Calculated properties

A neutral Bi-site vacancy (7-fold site) in manganese bismuth sulfide (MnBi2S4) (C2/m) (relative to the pure elements, supercell of 28 atoms) was studied in LDA (remark: not the ground state; doubtful: it includes the strain energy of another functional's geometry), where its formation energy E_f equals 1.68 eV.
The (11-20) surface of InAl4As4Sb (R3m) (8.3 Å film) was studied in HISS, where its electron affinity equals 3.93 eV.
nickel indium gallium nitride (Ni6InGaN) (F-43m) was studied in RPA@r2SCAN, where its formation enthalpy equals -0.14 eV per atom.
intermetallic Fe3Ga2 (R-3m) was studied in HSE12 (remark: doubtful: the cells may be in different spin or electronic states, so their differences needn't come from the stated change), where its mean density of states in a window of roughly ±0.2 eV centred on EF equals 0.193 states/eV per atom, its near-EF spin polarization equals -13.37 % and its maximum local spin moment equals 2.979 μ_B.
an intermetallic CrIr2Rh(010) slab (Ama2) (thickness t = 9.3 Å) was studied in PBEsol, where its net spin moment equals 0.18 Bohr magnetons per atom.
MgSi2O5 (Cmcm) was studied in rigid-ion Morse (force field) (remark: doubtful: it relaxed to a cell whose proportions differ from the given one's by over 8%), where its average volume per atom equals 10.1 Å³/atom.
Within LDA, intermetallic TiRuAl5 (P4/mmm) is found to have a mean density of states in a window of roughly ±0.4 eV centred on EF of 0.445 states/eV per atom.
Bi at the Zr position in strontium zirconium lead oxide (Sr2ZrPbO6) (P2_1/c) (1 in every 4 substituted) was studied in HSE06 (remark: doubtful: the cell isn't fully relaxed), where its calculated largest spacing between adjacent energy levels near the Fermi level equals 1.744 eV, its calculated energy of the lowest unoccupied state relative to the highest occupied state equals 0.499 eV, its total magnetization of the cell equals 1 μ_B and its maximum local spin moment equals 0.152 μ_B.
Within SevenNet-l3i5 (machine-learned potential), an intermetallic MnAu2Ag(100) slab (I-4m2) (thickness t = 6.0 Å) is found to have a surface energy σ of 0.93 J m-2.
CsRb3RhO4 (Cm) was studied in PBEsol, where its formation enthalpy equals -1.18 eV per atom.
Within r²SCAN, magnesium lead sulfide (MgPb6S7) (C2/m) is found to have an electron effective mass m* of 0.23 m₀.
Within HSE06, KRbSn2SO2 (C2/m) is found to have a harmonic mean of the directional hole effective masses of 0.211 m₀.
Hf3ZrS8 (R-3m) was studied in vdW-DF3-opt1 (remark: doubtful: it includes the strain energy of another functional's geometry), where its formation energy referenced to the R-3m phases of HfS2 and ZrS2 equals 0.458 meV atom⁻¹.
The (100) surface plane of indium gallium arsenide (InGaAs2) (P-4m2) (thickness t = 6.2 Å) was studied in HSE06, where its mean distance to the closest neighbouring atom equals 2.528 Å, its film thickness measured between the outermost atomic centers equals 4.694 Å and its minimum interatomic distance equals 2.464 Å.
Within r²SCAN, Ga at the Si position (4-fold site) in strontium palladium copper silicide (Sr2Pd4CuSi3) (P-4m2) (1 in every 12 substituted) is found to have a length of lattice vector a of 4.302 Å, a cell length c of 10.02 Å, a doped-site bond distance d_avg, averaged over the 4 nearest neighbours of 2.626 Å and a relative change in mean atomic volume of 0.408 %.
Within r2SCAN+D3(BJ), neutral antisite Sb on the Te sublattice (3-fold site) in BiSb2Te4 (R-3m) (relative to the pure elements, supercell of 28 atoms) is found to have a formation energy E_f of -0.08 eV.